Computed values

trigonal Y2AlF9 [P-3m1]
functional: HSE06
computed minimum vertical gap between the valence and conduction bands: 9.48 eV
computed Eg (with SOC): 9.36 eV

hexagonal SrCaPd4In2 [P-6m2]
functional: r2SCAN
E_f: -0.71 eV atom⁻¹

monoclinic C3H6AuIN2S [P2_1/c]
functional: r²SCAN+rVV10
bulk modulus B0: 15 GPa

orthorhombic rubidium cadmium bromide [Pnma]
functional: r²SCAN+rVV10
computed minimum vertical gap between the valence and conduction bands: 3.54 eV

monoclinic MgRhF6 [C2/m]
functional: r²SCAN+rVV10
in-plane electron mass: 21 m₀
DOS effective mass md* of the conduction band: 17 m₀
effective density of states in the conduction band at 300 K: 1.7e+21 per cm³
ΔE to next CB (same spin): 2.28 eV
opposite-spin CB edge relative to the overall CB minimum: 2.08 eV
hole eff. mass: 19 m₀

orthorhombic Mg14MnGa [Amm2]
functional: r2SCAN
computed energy band gap: 0.00 eV

cubic YHfRu2 [Fm-3m]
functional: r2SCAN
electronic density of states N(EF) with SO coupling: 0.40 per eV per atom
cohesive energy per atom with spin-orbit coupling (SOC): 6.13 eV atom⁻¹

tetragonal Ru2NbSi [P4/mmm]
functional: r2SCAN
density of states at the Fermi energy: 0.64 per eV per atom